{"compound": "Mg2RhGa", "space_group": "P63/mmc", "method": "r²SCAN", "unit cell dimension a [Å]": 4.312, "length of lattice vector c [Å]": 8.687}
{"compound": "TaN", "space_group": "P-62m", "system": "Ir substituting for Ta (6-fold site), 1 in 18", "method": "r²SCAN", "unit cell dimension a [Å]": 5.222, "length of lattice vector c [Å]": 2.909, "relative change in volume per atom [%]": 0.788}
{"compound": "Cd4Zn2S3Te3", "space_group": "P3m1", "method": "r²SCAN", "unit cell dimension a [Å]": 4.293, "length of lattice vector c [Å]": 21.02}
{"compound": "B4ScY", "space_group": "P6/mmm", "method": "r²SCAN", "unit cell dimension a [Å]": 3.215, "length of lattice vector c [Å]": 7.414}